* C5Ca4FeNi2 (C2/m): r²SCAN+rVV10 density 3.46 g/cm³, energy above competing phases 30 meV/atom, cohesive energy 5.39 eV/atom
* Ruddlesden–Popper Ba3O7Zr2: r²SCAN+rVV10 density 6.13 g/cm³, energy above competing phases -1 meV/atom, cohesive energy 6.74 eV/atom
* AlCaO4Y (I4mm): r2SCAN density 4.68 g/cm³, energy above competing phases 16 meV/atom, cohesive energy 6.52 eV/atom
* ordered Hf1.5Ti0.5N (C2/m): r2SCAN density 11.54 g/cm³, energy above competing phases 52 meV/atom, cohesive energy 6.90 eV/atom, states at Fermi level 0.48 per eV per atom
* Ag8HoLa7O16 (P-1): r²SCANh density 6.18 g/cm³, energy above competing phases 7 meV/atom
* NaO3Ta (Pnma): r2SCAN density 6.53 g/cm³, energy above competing phases 196 meV/atom, cohesive energy 6.21 eV/atom [observed: density = 7.119 g/cm³ (perovskite type, X-ray cell volume)]
* SrCu2O2 (I41/amd): r2SCAN density 5.61 g/cm³, energy above competing phases 29 meV/atom, cohesive energy 4.58 eV/atom [observed: density = 5.54 g/cm³ (single crystal, X-ray density, X-ray diffraction)]
* AlB8Hf3 (P6/mmm): r2SCAN density 9.40 g/cm³, energy above competing phases 60 meV/atom, cohesive energy 6.78 eV/atom
* Ag2GaInSe2Te2 (C2): r²SCAN+rVV10 density 5.85 g/cm³, energy above competing phases 23 meV/atom, cohesive energy 3.18 eV/atom
* GeSrZn (P6_3/mmc): r2SCAN density 5.11 g/cm³, energy above competing phases -82 meV/atom, cohesive energy 3.01 eV/atom, states at Fermi level 0.14 per eV per atom
* InP: r²SCAN+rVV10 density 4.75 g/cm³, energy above competing phases -251 meV/atom, cohesive energy 3.45 eV/atom [observed: density = 4787 kg/m³ (cubic -43m), cohesive energy = 158.6 kcal/mol]
* Ba3Hg2O (Cmcm): r²SCAN+rVV10 density 6.77 g/cm³, energy above competing phases 75 meV/atom, cohesive energy 3.11 eV/atom, states at Fermi level 0.62 per eV per atom
* Se4Ta (P4/mcc): PBEsol density 7.50 g/cm³, energy above competing phases 12 meV/atom, states at Fermi level 0.25 per eV per atom
* zircon-type ScVO4 (I41/amd): r²SCAN+U density 3.77 g/cm³, energy above competing phases -53 meV/atom [observed: density = 3600 kg/m³]
* O2STm2 (P-3m1): r2SCAN density 8.62 g/cm³, energy above competing phases -105 meV/atom [observed: density = 8.59 g/cm³ (X-ray)]
* NaO3P (P-1): r2SCAN density 2.68 g/cm³, energy above competing phases 9 meV/atom, cohesive energy 4.99 eV/atom [observed: NaO3P (amorphous): density = 2.5 g/cm³ (melt-derived metaphosphate glass)]
* KLaTe2 (R-3m): r²SCAN+rVV10 density 4.69 g/cm³, energy above competing phases -90 meV/atom, cohesive energy 4.28 eV/atom
* NiY3 (Pnma): r2SCAN density 5.07 g/cm³, energy above competing phases -11 meV/atom, cohesive energy 4.46 eV/atom, states at Fermi level 0.94 per eV per atom
* ordered HgSe0.5S0.5 (P3_121): r2SCAN density 7.97 g/cm³, energy above competing phases 4 meV/atom, cohesive energy 1.85 eV/atom
* C4Sc5Ta (Cm): r²SCAN+rVV10 density 5.02 g/cm³, cohesive energy 6.45 eV/atom, states at Fermi level 0.396 per eV per atom
* BaMn2O3 (Immm): r2SCAN density 5.85 g/cm³, energy above competing phases 18 meV/atom, cohesive energy 5.08 eV/atom
* Mg4RhY (Pmma): r²SCAN+rVV10 density 3.66 g/cm³, energy above competing phases 34 meV/atom, cohesive energy 3.19 eV/atom, states at Fermi level 0.59 per eV per atom
* CoZn3 (P63/mmc): r2SCAN density 8.27 g/cm³, energy above competing phases 58 meV/atom, cohesive energy 2.29 eV/atom, states at Fermi level 0.39 per eV per atom
* Bi4InTe7 (P-3m1): PBEsol density 7.79 g/cm³, energy above competing phases 5 meV/atom, states at Fermi level 0.40 per eV per atom
* hP12-B2W (P6_3/mmc): r2SCAN density 12.46 g/cm³, energy above competing phases 37 meV/atom, cohesive energy 7.10 eV/atom, states at Fermi level 0.25 per eV per atom [observed: B2W (hexagonal): density = 12.75 g/cm³]
* ErPtAs (P63/mmc): r2SCAN density 12.35 g/cm³, energy above competing phases 14 meV/atom, states at Fermi level 0.21 per eV per atom
* CuIn16O32Zn7 (P-43m): r²SCANh density 6.76 g/cm³, energy above competing phases 47 meV/atom
* La2O2Te (I4/mmm): r2SCAN density 6.47 g/cm³, energy above competing phases -219 meV/atom, cohesive energy 6.46 eV/atom
* Ac2InTe (Cmcm): r²SCAN+rVV10 density 7.86 g/cm³, cohesive energy 4.41 eV/atom
* Ga2MgN4Sn (I-42m): r2SCAN density 5.58 g/cm³, energy above competing phases 43 meV/atom, cohesive energy 4.24 eV/atom
* Hg2Cd2ZnTe5 (I-4m2): r²SCAN+rVV10 density 6.63 g/cm³, energy above competing phases 11 meV/atom, cohesive energy 2.20 eV/atom
* CdN4Zr6 (Cmcm): r2SCAN density 7.30 g/cm³, energy above competing phases 60 meV/atom, cohesive energy 6.37 eV/atom, states at Fermi level 0.36 per eV per atom